AgAlSe4Zn2 in I-4, (103) facet; r2SCAN; surface energy: 0.47 J/m²
Ge3LiNi5 in P63/mcm; r2SCAN; net magnetic moment: 0.00 μB per atom